Calculated properties

1. Sr2CoIrSi2 [P-4m2, no. 115]: r2SCAN+rVV10 shortest Co–Si bond length 2.33 angstrom, shortest Ir–Si bond length 2.33 angstrom, shortest Sr–Si bond length 3.19 angstrom
2. Ti2VSe6 [C2/m]: r2SCAN+rVV10 shortest Ti–Se bond length 2.52 angstrom, shortest V–Se bond length 2.52 angstrom
3. high-temperature BaSiO3: r2SCAN shortest Si–O bond length 1.60 angstrom, shortest Ba–O bond length 2.63 angstrom
4. tetragonal AgInSe2: r2SCAN+rVV10 shortest In–Se bond length 2.60 angstrom, shortest Ag–Se bond length 2.64 angstrom
5. Au2(Se2O5)(SeO3)2 [C2/c]: r2SCAN shortest Se–O bond length 1.63 angstrom, shortest Au–O bond length 1.98 angstrom
6. YNiGe2 [Cmcm, no. 63]: r2SCAN shortest Ni–Ge bond length 2.28 angstrom, shortest Y–Ge bond length 3.11 angstrom
7. LuCu2O4 [C2/c, no. 15]: r2SCAN shortest Cu–O bond length 1.83 angstrom, shortest Lu–O bond length 2.31 angstrom
8. Cs3OF [P21/m, no. 11]: r2SCAN+rVV10 shortest Cs–O bond length 2.58 angstrom, shortest Cs–F bond length 2.82 angstrom
9. Lu3Ti4O12 [Pnma]: r2SCAN+U shortest Ti–O bond length 1.82 angstrom, shortest Lu–O bond length 2.17 angstrom
10. 6H-Ba3ZnSb2O9: r2SCAN shortest Sb–O bond length 1.93 angstrom, shortest Zn–O bond length 2.11 angstrom, shortest Ba–O bond length 2.93 angstrom
11. trirutile Ta2VO6: r2SCAN+U shortest Ta–O bond length 1.97 angstrom, shortest V–O bond length 2.11 angstrom
12. rhombohedral LaCrO3: r2SCAN+U shortest Cr–O bond length 1.97 angstrom, shortest La–O bond length 2.42 angstrom